We ran r2SCAN+rVV10 on LiCuTe (P4/nmm, no. 129) and found that its net magnetization is 0.00 Bohr magnetons per atom.
When Y₄Pt₃ (P4/mmm, no. 123) is calculated with DFT-r2SCAN, the net magnetization is 0.00 Bohr magnetons per atom.
When AuAsTe (Pca2₁, no. 29) is calculated with r2SCAN+D4, the net magnetization is 0.00 Bohr magnetons per atom.
We ran DFT-r2SCAN on diiron nitride (Fe₂N) (P3̄m1, no. 164) and found that its net magnetization is 0.00 Bohr magnetons per atom. Measurements on Fe2N (ζ, Pbcn) find a saturation moment per atom of 0.033 μB (0 K).
We ran rev-vdW-DF2 on GeICl (Pmmn, no. 59) and found that its net magnetization is 0.00 Bohr magnetons per atom.
When YCdSn (I4/mmm) is calculated with DFT-r2SCAN, the net magnetization is 0.00 Bohr magnetons per atom.
When Li₂PdSi₂ (I4₁/amd, no. 141) is calculated with DFT-r2SCAN, the net magnetization is 0.00 Bohr magnetons per atom.
We ran r2SCAN+rVV10 on CsHgScSe₃ (Cmcm, no. 63) and found that its net magnetization is 0.00 Bohr magnetons per atom.
When LaBeGeH (P3m1, no. 156) is calculated with DFT-HSE06, the net magnetization is 0.00 Bohr magnetons per atom.
We ran DFT-r2SCAN on TlBaScBr₆ (P2₁, no. 4) and found that its net magnetization is 0.00 Bohr magnetons per atom.
We ran DFT-r2SCAN on LaAuSi (I4₁md, no. 109) and found that its net magnetization is 0.00 Bohr magnetons per atom.
When TbAlGeTe (P3m1) is calculated with DFT-PBEsol (remark: 4f moments left out), the net magnetization is 0.00 Bohr magnetons per atom.
We ran r2SCAN+rVV10 on Cs₂CaI₄ (I4/mmm, no. 139) and found that its net magnetization is 0.00 Bohr magnetons per atom.
When Cd₅SbTe₄ (I4̄m2, no. 119) is calculated with r2SCAN+rVV10, the net magnetization is 0.03 Bohr magnetons per atom.
When Al₃Ge₅Si₂As₂ (P4̄m2, no. 115) is calculated with DFT-r2SCAN, the net magnetization is 0.00 Bohr magnetons per atom.
When ZrHg6Zn (Fm-3m) is calculated with DFT-r2SCAN, the net magnetization is 0.00 Bohr magnetons per atom.